Crystal & Symmetry & Functional & Calculated bandgap energy [eV] \\
\hline
C10H6Br2N2O4 & P-1, triclinic & r²SCAN+D4 & 1.53 \\